Formula, Space group, System, Theory, Remark, γ_surf [J/m2]
Zr4GaN2, Cmcm, (001) surface, DFT (r2SCAN), -, 2.05
Na2 O3 Te1(001), "P21/c, No. 14", -, DFT (r2SCAN), -, 0.30
Na6PdPb2, R-3m, (0001) surface, DFT (r2SCAN), -, 0.26
Bi2 Ga1 Te1(210), "P4/mmm, No. 123", -, r2SCAN+rVV10, perhaps lowered by a distortion, 0.31
O5 Sr1 Ti2(010), "Cmcm, No. 63", -, DFT (r2SCAN), -, 0.68
Y2CS, P63/mmc, (10-11) surface, DFT (r2SCAN), may be polar, 1.41
Ag16 Au1 S16 Sn7 Te8(010), "Cm, No. 8", -, r2SCAN+rVV10, -, 0.43
Hf4NiGe4, C2/m, "(11-2) surface, no spin", DFT (r2SCAN), -, 1.48